DFT results

tetragonal Li4Pt9H27 (P4/mmm, No. 123)
functional: r²SCAN
Bader charge on H: -0.13 e

LiPtH3 (Cmcm)
functional: r²SCAN
Bader charge on H: -0.23 e